Simulation summary

Calculations on a Li-on-Zn substitution complexed with a W-on-In substitution in indium gallium zinc oxide (InGaZnO4) in P2/m, monoclinic (ordered cation arrangement, most stable geometry at each charge q) with DD-r²SCAN (remark: not checked against measurements) yield a min eig(Pij), elastic dipole tensor, q = +2, EF − E_VBM = 0 (positive for expansion) of -8.5 eV, an elastic dipole tensor, middle principal component, q = +2, EF at VBM, positive if the defect expands the lattice of 2.9 eV and a maximum eigenvalue of the elastic dipole tensor Pij for q = +2 and EF = E_VBM (positive = expansive) of 11.4 eV.
With r²SCAN+rVV10, we obtain for SiHMe3 adsorbed on dried amorphous SiO2, with strained, exposed Si and 1.4 free OH per nm² (coverage 0.69 per nm², intact) (remark: this method missed its lab check; one small patch, and a learned potential made the glass; the surface is metastable, as it has a lower form; at best metastable, as a reacted form is lower in r2SCAN+rVV10) an Ead (negative values indicate attraction to the surface) of -0.61 eV.